DFT results

MACE-MPA-0 (machine-learned potential) gives Au8Ag3Al2 (Cmmm) a heat of formation of -0.14 eV atom⁻¹.
r2SCAN+rVV10 predicts that La2HfRuAs2O2 (P-4m2) has an electronic density of states near the Fermi level (within about 0.4 eV) of 0.257 states/eV per atom.